We ran DFT-r2SCAN on a defect pair of a S atom occupying an O lattice site and a N interstitial defect in monoclinic HfO2 [P21/c] (q = -3, 3-fold coordinated O site, host O–Hf bond lengths 2.04–2.14 Å) and found that its Bader charge of Hf (one atom 3.9 Å from the defect's centre) is 2.52 e, its Bader charge of O (one atom 3.9 Å from the defect's centre) is -1.28 e, its Bader charge of O (one atom 4.0 Å from the defect's centre) is -1.29 e, its Bader charge of O (one atom 4.1 Å from the defect's centre) is -1.35 e, its Bader charge of O (one atom 4.2 Å from the defect's centre) is -1.35 e and its Bader charge of Hf (one atom 4.7 Å from the defect's centre) is 2.64 e.